## interstitial C at the Σ5 (310)[001] symmetric tilt grain boundary in bcc Mo, one C atom per 0.31 nm² of boundary, pulled along its normal at 0 K with the lateral lattice held, 52-site bicrystal 5.2 Å across at its narrowest with boundaries 13 Å apart, strain counted from the clean bicrystal's length, tension positive
DFT (PBEsol) results
normal stress σn (ε = 0%): -3.6 GPa
normal stress σn (ε = 3%): 9.3 GPa
normal stress σn (ε = 6%): 19.7 GPa
normal stress σn (ε = 9%): 27.5 GPa
normal stress σn (ε = 12%): 33.0 GPa
normal stress σn (ε = 12.75%): 34.0 GPa

## the Σ3 (111)[1-10] symmetric tilt grain boundary in fcc Ag, pulled along its normal at 0 K with the lateral lattice held, 12-site bicrystal 2.9 Å across at its narrowest with boundaries 14 Å apart, 450 eV cutoff, strain counted from the clean bicrystal's length, tension positive
DFT (r2SCAN) results
normal stress σn (ε = 0%): -1.0 GPa
normal stress σn (ε = 3%): 3.4 GPa
normal stress σn (ε = 6%): 6.8 GPa
normal stress σn (ε = 9%): 9.4 GPa
normal stress σn (ε = 12%): 11.4 GPa
normal stress σn (ε = 15%): 12.7 GPa

## interstitial H at the Σ5 (310)[001] symmetric tilt grain boundary in fcc Cu, one H atom per 0.20 nm² of boundary, pulled along its normal at 0 K with the lateral lattice held, 40-site bicrystal 3.6 Å across at its narrowest with boundaries 12 Å apart, strain counted from the clean bicrystal's length, tension positive
DFT (r2SCAN) results
remark: not fully relaxed
normal stress σn (ε = 21%): 8.6 GPa